Calculated properties

When Mg2HgIn2Pb in #6 is calculated with r2SCAN, the average DOS within approximately ±0.4 eV of the Fermi level is 0.380 states/eV per atom.
When willemite-II Si3N4 (-3% (111) biaxial strain) is calculated with BLYP, the strain energy is 33.27 meV per atom and the average in-plane stress (σxx + σyy)/2 (tensile > 0) is -18.33 GPa.
When FeCo2Pt in #25 (+0.8% [010] uniaxial strain) is calculated with LDA (VWN), the net magnetization is 1.5 Bohr magnetons per atom.
We ran rev-vdW-DF2 on Ge4SSeTe2 in #1 and found that its effective mass of electrons is 0.23 m₀.
When FeTaO4 in #109 is calculated with PBE+U, the enthalpy of formation is -2.7 eV atom⁻¹.
We ran SevenNet-0 (machine-learned potential) on HfW2CN2 in #156 (remark: doubtful: it relaxed to a cell whose proportions differ from the given one's by over 8%) and found that its lowest zone-centre optic mode frequency (negative when imaginary) is -53.02 cm^-1.
When HgNb2 in #194 is calculated with MACE-MPA-0 (machine-learned potential), the elastic modulus C44 is 33.27 GPa.
When Mg2SnGeO6 in #146 is calculated with rigid-ion Morse (force field) (remark: without LO-TO splitting), the ω_max(Γ) is 805 cm^-1.
We ran PBE on Al3AsSb2 in #156 (+3% [11-20] uniaxial strain) and found that its average volume per atom is 28 Å^3/atom.
We ran HSE06 on GeSi5 in #10 (lattice fixed to that of SnSi5) and found that its theoretical Eg (direct) is 1.355 eV.
When KSn4P3O12 in #161 (+2.4% (0001) biaxial strain) is calculated with PBE (remark: doubtful: the cells may differ in a second way, such as a distortion that only some of them made, so their differences needn't come from the stated change), the effective mass of electrons is 1.42 m₀.
When Zr2NbRu3Si3 in #38 (-2% [010] uniaxial strain) is calculated with PBEsol, the unit-cell parameter a is 3.722 Å, the cell length b is 10.99 Å, the lattice constant c is 6.636 Å, the mass per unit volume is 8.104 g/cm^3, the average nearest-neighbor distance is 2.532 Å and the shortest bond length from Zr to its first coordination sphere is 2.723 Å.
We ran PBEsol on w-BAs (+2.4% (0001) biaxial strain) and found that its lowest zone-centre optic mode frequency (negative when imaginary) is 128.7 cm^-1 and its direction-averaged optical dielectric constant is 9.883.
We ran LDA on YScInN3 in #156 (uniaxial [0001] strain of -3%, laterally clamped) and found that its effective mass of electrons is 0.48 m₀.
When Li2GeMoSe6 in #148 is calculated with r2SCAN, the enthalpy of formation is -0.4 eV atom⁻¹.
When PtNi3Ge2Si2 in #6 is calculated with PBE, the unit-cell parameter a is 5.428 Å, the cell length b is 3.469 Å, the lattice constant c is 5.860 Å, the mass per unit volume is 8.617 g/cm^3, the average nearest-neighbor distance is 2.365 Å and the angle between the a and c axes of the conventional cell is 90.06 deg.
We ran PBE+D3(BJ) on ScBN2 in R3 and found that its hole effective mass (harmonic mean over directions) is 1.807 m₀.
Experimentally, SiO2 (low quartz (α-quartz), P3121) has a formation enthalpy of -910.9 kJ/mol (298 K). When SiO2 in #141 is calculated with BLYP+D4, the enthalpy of formation is -2.8 eV atom⁻¹.
When ordered Mg0.75Zn0.25O in #123 (-3.6% [001] uniaxial strain) is calculated with rigid-ion Morse (force field), the strain energy is 11.11 meV per atom and the applied uniaxial stress (σ > 0 for tension) is -11.20 GPa.
Experiment gives InP (F-43m) a formation enthalpy of -88.7 kJ/mol, or -0.46 eV/atom (298 K). We ran revTPSS on wurtzite InP in #186 (remark: doubtful: it includes the strain energy of another functional's geometry) and found that its enthalpy of formation is -0.1 eV atom⁻¹.
We ran PBEsol on Ba2LaTaO6 in #12 (-2% (001) biaxial strain) and found that its theoretical energy gap is 3.5 eV.
When FeCoNi2 in #47 is calculated with EAM (force field) (remark: without LO-TO splitting), the ω_max(Γ) is 311 cm^-1.
We ran PET-OMAD-S (machine-learned potential) on ScGaSi2O7 in C2 (at 5 GPa) and found that its average volume per atom is 11 Å^3/atom.
When GeTiO4 in #164 (+2.25% [11-20] uniaxial strain) is calculated with PBEsol, the theoretical Eg (direct) is 2.910 eV.